hydroxylated α-cristobalite SiO₂(101) (single silanols, 4.9 OH/nm²), loss peak (mostly the O-H stretch of weakly hydrogen-bonded OH bonded to Si; the lower in wavenumber of 2 such) in the infrared difference spectrum (after less before, reacting groups only, field normal to the surface, 20 cm-1 line width) of the step O-HfI3* + H2O → O-HfI2(OH)* + HI (earlier: HfI4 binds at O-H and loses I as HI), supercell cross-section 1.6 nm² / r2SCAN+rVV10 (remark: not checked against measurements; the product may have lower forms) / equivalent single-line IR intensity of the bleach (peak-height basis, per cell) 120 km/mol
amorphous InGaZnO4 with 6.9 OH per nm², loss peak (mostly the O-H stretch of hydrogen-bonded OH bonded to Ga and In) in the infrared difference spectrum (after less before, reacting groups only, field normal to the surface, 20 cm-1 line width) of the step O-H* + HfCl4 → O-HfCl3* + HCl, 1.2 nm² cell / r2SCAN+rVV10 (remark: not checked against measurements; one small patch, and a learned potential made the glass; the product may have lower forms) / equivalent single-line IR intensity of the bleach (peak-height basis, per cell) 9.2 km/mol